DFT results

| Crystal | Space group | System | Method | Remark | Computed band gap [eV] |
|---|---|---|---|---|---|
| HfP2S6 | Fdd2 | +1% biaxial (001) strain at constant perpendicular cell length | PBE | - | 2.32 |
| InGa2N3 | Cm | -1% uniaxial deformation along [010] | HSE06@PBE | - | 1.73 |
| SiSnO4 | Cmmm | - | PBE | - | 1.79 |
| MnTiO2Br2 | Pmm2 | +2% uniaxial strain along [100] | rev-vdW-DF2 | doubtful: the gap is so narrow that the bands may be crossed or inverted | 0.05 |
| CdSO3 | P21/m | - | HSE06@PBE | - | 3.92 |
| GeCO4 | P4/nbm | - | PBEsol | - | 0.00 |
| InAlO3 | I4/mcm | - | PBE | - | 0.78 |
| Ag3AsSe3 | R3c | - | HSE06@PBE | - | 1.50 |
| orthorhombic La2TiO5 | - | - | AM05 | - | 3.34 |
| Pd3Nb2Se8 | Pbam | -1% biaxial strain parallel to (001) | rev-vdW-DF2 | - | 0.50 |
| ordered Sn0.4Ge0.2Si0.4 | R3m | +1% biaxial strain parallel to (0001) | LAK | - | 0.00 |
| HfZrTi2Se8 | P422 | - | r²SCAN | - | 0.00 |